First-principles data

Compound & Space group & Functional & Remark & Result \\
\hline
YPd6Sn & P4/mmm & r2SCAN & - & absorption cross section per particle volume (C_abs/V) for a small sphere immersed in water, 400 to 700 nm 14 μm²/μm³; absorption cross section per particle volume (C_abs/V) for a small sphere immersed in water, 700 to 1350 nm 3.7 μm²/μm³ \\
tetragonal BaMg2Bi2 & I4/mmm & r2SCAN+rVV10 & - & ΔE_f -0.77 eV atom⁻¹ \\
rhombohedral FrIF6 & R-3 & r2SCAN & - & ΔE_f -2.02 eV atom⁻¹ \\
tetragonal BiPtScO6 & P4_2nm & r2SCAN & - & compression modulus 188 GPa \\
La2NiCu3Sb4 & P-4m2 & r2SCAN & - & lanthanum electric field gradient (V_zz) -1.73 ×10²¹ V/m²; lanthanum electric field gradient (EFG) asymmetry parameter 0.98; magnitude of e²qQ/h at the La site 8.61 MHz; frequency of the uppermost La NQR line 1.65 MHz; nickel electric field gradient (V_zz) -0.57 ×10²¹ V/m²; nickel electric field gradient (EFG) asymmetry parameter 0.00 \\
monoclinic CuAuTe4 & P2/c & r2SCAN+rVV10 & metallic, and in good metals electrons carry most of the heat & B/G 1.55; speed of sound (longitudinal) 3.07 km s⁻¹; transverse speed of sound 1.81 km s⁻¹; average elastic wave velocity v_m 2.00 km s⁻¹; θ_Debye 199 K; minimum lattice thermal conductivity 0.42 W/(m K) \\
triclinic C24H48N2O2 & P-1 & HSE06 & - & computed direct band gap 6.01 eV; computed E_g^SOC 5.99 eV \\
monoclinic K2U3TaO12 & C2/m & r2SCAN+U & - & electron occupation of the 5d subshell per tantalum atom 2.2; occupied Ta 5d band center relative to the valence band maximum -4.43 eV; electron occupation of the 2p subshell per oxygen atom 4.6; occupied O 2p band center relative to the valence band maximum -2.94 eV \\